B2GP-PLYP-D3(BJ)//ωB97X-D3(BJ) run on gas-phase dissociative ionization e⁻ + Sn(NEtMe)3 → Sn(NEtMe)2⁺ + NEtMe + 2 e⁻ (remark: not checked against measurements) finished: thermochemical threshold energy at 0 K = 7.69 eV
B3LYP-D4/C-PCM with no outer waters run on [CrF3(H2O)3] in aqueous solution, octahedral, quartet (remark: a structure keeps a stray imaginary mode) finished: O-H bond length of the most positive H = 0.973 Å, zero-point energy = 212.8 kJ/mol, coordination number of Cr = 6
RPBE on r2SCAN+rVV10 geometries run on one Sb atom on free-standing monolayer 1T-ZrS2 with one S vacancy in the upper face (remark: not checked against measurements; may not be converged) finished: barrier to pass through the sheet from where it lands (from above) = 3.25 eV, barrier to pass through the sheet from where it lands (from below) = 1.87 eV
DD-r2SCAN run on 4H-SiC [P63mc], Pt on Si's site, on the hexagonal site of Si, net spin 0 μB at charge +2 and 1 μB at charge +1 finished: mass-weighted displacement ΔQ between the charge states (+2/+1) = 0.73 amu^½ Å, largest displacement of an atom between the charge states (+2/+1) = 0.09 Å
transition-state theory on rev-vdW-DF2//r2SCAN+rVV10 run on amorphous HfO2 surface with an OH density of 6.7 nm⁻², reaction O-H* + HfCp(NMe2)3 → O-Hf(C5H5)(NMe2)2* + HNMe2 (HfCp(NMe2)3 = (cyclopentadienyl)tris(dimethylamido)hafnium) at a full inhibitor layer of 2,2,6,6-tetramethyl-3,5-heptanedione (enol) (bound by Hthd + OH* → C11H19O2* + H2O; 1.7 per nm²), less one molecule per cell,, 1.19 nm² cell, gas at 10 Pa (remark: not checked against measurements; one patch of a glass that a learned potential made; with estimated vibrations) finished: log10 of the net rate per site in s⁻¹, ignoring competing reactions (150 °C) = 1.7, log10 of the net rate per site in s⁻¹, ignoring competing reactions (250 °C) = 0.5, log10 of the net rate per site in s⁻¹, ignoring competing reactions (350 °C) = -0.2
PBEsol on r2SCAN+rVV10 geometries run on vacuum-separated ZrO2 (-101) slab containing 8 cation layers and constructed from the monoclinic structure (space group P21/c), bare (remark: not checked against measurements) finished: surface energy (mean of both faces) = 1.34 J/m², energy relative to the bulk monoclinic (P21/c) phase = 370.3 meV per cation, magnitude of the difference between its faces' vacuum levels = 0.00 eV
rev-vdW-DF2 run on lone titanium atom on a free-standing one-layer 1H-NbS2 membrane with one missing S atom in the top face, at the transition state for passing through finished: height above the sheet's mid-plane = -0.78 Å, Bader charge of Ti = 1.53 e, Hirshfeld moment of Ti = 0.00 μB, net spin moment = 0 μB, shortest Ti-S distance = 2.27 Å, shortest Ti-Nb distance = 2.97 Å
r2SCAN-D4//PBE0-D3(BJ) run on gas-phase reaction ZnH(NMe2) → ZnH2 + MeN=CH2 (remark: not checked against measurements) finished: activation enthalpy at 298 K (one step) = 157.5 kJ/mol
CCSD(T)//ωB97X-D3(BJ) run on the gas-phase dissociative electron attachment e⁻ + YCl2(NCO) → YCl2 + NCO⁻ (remark: not checked against measurements) finished: thermochemical threshold energy at 0 K = 1.78 eV
RPBE on r2SCAN geometries run on ruthenium metal [P63/mmc], Sb on Ru's site at the I2 stacking fault on (0001) (remark: not checked against measurements; the reference site may not be converged) finished: segregation energy (on the site nearest the fault plane, negative if bound) = -0.775 eV
DFT (r2SCAN) run on amorphous In-Ga mixed oxide with a molar In-to-Ga ratio of 3:1, In atom (with a share of the trapped electrons; neighbours O at 2.10, 2.12, 2.21, 2.30 and 2.40 Å; nearest metal In at 2.80 Å; 2.69 Å from the defect) at interstitial H (charge -1; as a hydroxyl; nearest metals In at 2.7 Å, In at 2.7 Å, In at 2.7 Å, In at 2.8 Å and In at 2.9 Å) (remark: such values missed their lab check, which had only other elements; a learned potential made the glass; it may ionize in a larger cell; metals trap two of the electrons, and in HSE06 such forms are almost never as stable as charge +1; the sign means little, as η is near 1) finished: quadrupole coupling C_Q of ¹¹⁵In = 237 MHz, field-gradient asymmetry η = 0.87
r2SCAN-D4/SMD//B3LYP-D4 run on aqueous oxidation of the Si-Si bond of Si(OH)3-SiH3 (a cluster model of silicon) by peracetic acid with HF, 3 further explicit waters, etchant at 1 mol/L, its parts already together, multistep oxidation (remark: this method missed its lab check) finished: Gibbs energy barrier at 25 °C (largest rise from the reactants or any minimum reached first) = 56.4 kJ/mol, log10 of the Eyring rate per bond in s⁻¹ (25 °C, 1 mol/L of preassociated etchant) = 2.9
DFT (r2SCAN) run on beta-silicon nitride [P63/m], Si_N–Hf_Si pair, charge +4, Cs symmetry, local vibrational mode: the highest of 4 found about its light atoms, mainly a stretch of N-Si (remark: further local modes may be missing; may lie within the host's longitudinal optical band) finished: harmonic wavenumber = 1146 cm-1, harmonic wavenumber (³⁰Si in place of ²⁸Si at the defect's Si) = 1142 cm-1
B2GP-PLYP-D3(BJ)//ωB97X-D3(BJ) run on gaseous CoCl(CO)2, name: dicarbonylchlorocobalt (remark: the singlet is spin-contaminated, so the true gap is probably about twice this) finished: electronic energy of the singlet relative to the triplet = 0.45 eV
DFT (r2SCAN) run on amorphous In-Ga mixed oxide with a molar In-to-Ga ratio of 1:2, Ga atom (bonded to 5 O; 2.08 Å from the defect) at an O vacancy holding one H (charge +1; as H on metal; the missing O was bonded to 1 In and 3 Ga; nearest metals Ga at 2.1 Å, Ga at 2.1 Å, In at 2.2 Å, Ga at 2.4 Å and Ga at 3.2 Å) (remark: such values missed their lab check; a learned potential made the glass) finished: quadrupole coupling C_Q of ⁷¹Ga = 13.2 MHz, field-gradient asymmetry η = 0.87
r2SCAN+rVV10 run on w-GaN with a 180° domain wall on (31-40), an IDB* with a kink every 3½ cells, whose step moves those kinks, at +3% biaxial strain across the polar axis (remark: not checked against measurements) finished: wall energy = 316.3 mJ/m², barrier for the whole wall to move one step = 123.4 mJ/m², field that removes the barrier for the whole wall to move at 0 K = 23 MV/cm, change in polarization across the wall = 246.8 μC/cm²
r2SCAN + one-dimensional multiphonon theory with HSE06 coupling run on zinc-blende Si0.5Ge0.5, F_i–v_Si pair, an ordered alloy, net spin 2 μB at charge -1 and 1 μB at charge -2 (remark: the same atoms are lower as another defect; the spin is unsure; one charge would lose its carrier to a band; such values missed their lab check badly, and real capture can be far faster) finished: direct multiphonon capture cross-section at 300 K (electron capture at charge -1) = 4.6e-18 cm²
BEEF-vdW on rescaled rev-vdW-DF2 geometries run on single N-for-Si substitution 4.4 Å under the mixed Co–Si termination of CoSi(100) (remark: the same calculation in rev-vdW-DF2 missed its lab check on pure metals; the clean slab may be magnetic) finished: substitution energy (N taken from gaseous NH3 minus 3/2 H2, Si returned to solid Si) = 4.58 eV
rev-vdW-DF2 run on (100) face of bare copper, ordered monolayer of the amine C18H39N (R-NH2 → RNH2*, R = octadecyl), 3.94 molecules per nm², 1 per cell finished: number of gauche bonds in the tails = 0 per cell, mean number of bonds to the surface = 1 per molecule, bond length from the molecule's N to the surface's Cu = 2.12 Å
optB88-vdW on rev-vdW-DF2 geometries run on (0001) face of bare cobalt, ordered monolayer of the sulfonic acid C4H10O3S (R-SO3H → RSO3* + ½ H2, R = butyl), 4.76 molecules per nm², 1 per cell (remark: not checked against measurements) finished: reaction energy per molecule (from the uncoated surface and the gas, negative if favourable) = -1.87 eV
rev-vdW-DF2 run on P in place of one Ti atom 4.2 Å below the Si-terminated C49-TiSi2(021) surface, axes a < c < b, P relaxes off the site (remark: this method missed its lab check on pure metals; the real surface would probably be partly covered by its own adatoms; reference state: metastable, as a structure with a displaced host atom lies over 1 eV lower) finished: segregation energy (from the like site 4.5 Å deep, negative if this site is favored) = -0.37 eV
ωB97X-D3(BJ) run on gaseous SiCl2(CO)⁺, doublet, cation of: carbonyldichlorosilicon finished: Hirshfeld charge on the Si atom = 0.50 e, Hirshfeld charge on each Cl atom = 0.07 e, Hirshfeld charge on the carbonyl ligand = 0.36 e, Hirshfeld spin population on the Si atom = 0.64, Hirshfeld spin population on each Cl atom = 0.12, Hirshfeld spin population on the carbonyl ligand = 0.11
RPBE//rev-vdW-DF2 run on reaction Al(CH3)2(Cp)* → Al(CH3)(Cp)* + CH3* on Al/Ni-terminated NiAl(110) (remark: the reactant is unbound in this method, so this means little) finished: activation barrier from the adsorbed reactant = 0.04 eV
rev-vdW-DF2//r2SCAN+rVV10 run on amorphous WO3, OH coverage 4.1 nm⁻² (native WOx model), tetrakis(dimethylamido)hafnium adsorbed on a full inhibitor layer of bis(dimethylamino)dimethylsilane (bound by SiMe2(NMe2)2 + 2 H* → SiC4H13N* + C2H7N; 2.0 per nm²), 1.46 nm² cell (remark: not checked against measurements; one patch of a glass that a learned potential made; other bonds change too) finished: molecular adsorption energy (negative if bound) = -0.66 eV
RPBE//rev-vdW-DF2 run on Al(hfac)Cl2 adsorbed on Al-terminated θ-CuAl2(001), hfac: hexafluoroacetylacetonate (remark: the same calculation in rev-vdW-DF2 missed its lab check on binding energies) finished: harmonic free energy of adsorption at 10 Pa (200 °C) = 0.69 eV, harmonic free energy of adsorption at 10 Pa (300 °C) = 1.00 eV, harmonic free energy of adsorption at 10 Pa (400 °C) = 1.30 eV
DFT (r2SCAN) run on amorphous In-Ga-Zn oxide (In:Ga:Zn = 4:2:3), O atom (bonded to 2 In and 1 Zn; 3.25 Å from the defect) at interstitial H (charge -1; as H on metal; nearest metals Ga at 1.6 Å, Zn at 2.0 Å, In at 2.7 Å, Zn at 3.0 Å and Zn at 3.3 Å) (remark: not checked against measurements; a learned potential made the glass; usually not the lowest form at this charge; without the cell's charged background, about 0.2 eV higher per unit of positive charge; with the core hole its sign may differ) finished: initial-state O 1s binding-energy shift (relative to its element's mean in the defect-free film) = -0.78 eV, initial-state O 1s binding-energy shift (relative to the same atom without the defect) = -0.15 eV
RPBE//r2SCAN+rVV10 run on bare bixbyite Y2O3(111), reaction Y* + Hacac(g) → Y(acac)* + H* (on O) at a top Y atom (originally bonded to 5 O), 1.94 nm² cell (remark: not checked against measurements; a state may be metastable) finished: reaction energy of the ligand's uptake = -1.63 eV
HSE06 on r2SCAN geometries run on amorphous In-Ga-Zn oxide (In:Ga:Zn = 4:1:1), Ga atom (bonded to 5 O; 3.62 Å from the defect) at interstitial H (charge -1; as a hydroxyl; nearest metals In at 2.6 Å, In at 2.6 Å, Zn at 2.7 Å, In at 2.8 Å and In at 2.8 Å) (remark: such values missed their lab check; a learned potential made the glass; metals trap two of the electrons, and in HSE06 such forms are almost never as stable as charge +1) finished: quadrupole coupling C_Q of ⁷¹Ga = -14.3 MHz
DFT (r2SCAN) run on Ti-substituted ZrO2 (monoclinic, P21/c) with a Ti cation fraction of 6.25%, clamped to the polar phase's (001) plane at -1% biaxial strain, in its own lowest orientation, one quasi-random Zr30Ti2O64 cell (remark: not checked against measurements) finished: energy relative to the polar Pca21 film = -44.3 meV per formula unit
r2SCAN with semicore states run on amorphous Ga-Zn mixed oxide with a molar Ga-to-Zn ratio of 1:2, O atom (bonded to 4 Zn at 1.94 to 2.12 Å), defect-free, quenched sample 1 (remark: such values missed their lab check; a learned potential made the glass) finished: quadrupole coupling C_Q of ¹⁷O = 5.04 MHz
r2SCAN-D4//ωB97X-D3(BJ) run on gas-phase electron-impact dissociative ionization e + CoH2 → CoH⁺ + H + 2e (remark: not checked against measurements) finished: thermochemical threshold energy at 0 K = 10.45 eV
DFT (r2SCAN) run on amorphous indium gallium zinc oxide (In:Ga:Zn = 2:3:1 in atomic ratio) with interstitial oxygen, at a site where it rests at charge 0 as a peroxide ion, with O bonded to In at 2.12 Å, In at 2.19 Å, and O bonded to Ga at 2.00 Å, Ga at 2.03 Å, Fermi level at the conduction band minimum, against ½O2 (remark: a learned potential made the glass; not checked against measurements, and a related check on crystals missed; one site in one model) finished: formation energy (charge 0) = 0.93 eV, formation energy (charge -2) = -1.01 eV